intermetallic CuRu in No. 221, in the unit cell of TiRu by PET-OMat-S (machine-learned potential) => bulk modulus B 102 GPa